We ran r2SCAN+rVV10 on a loss peak (mostly the antisymmetric C-H stretch of CH3 bonded to Si) in the infrared difference spectrum (after less before, reacting groups only, field normal to the surface, 20 cm-1 line width) of the step O-SiMe3* + HfCl4 → O-HfCl3* + SiMe3Cl (earlier: SiMe3(NMe2) binds at O-H and loses NMe2 as HNMe2) on hydroxylated (101) face of α-cristobalite SiO2 with 4.9 OH nm⁻² present as single silanols (simulation cell of 1.6 nm²) (remark: not checked against measurements; the product may have lower forms) and found that its per-cell reduction in infrared intensity IIR, from peak height as a single-line equivalent is 16 km/mol.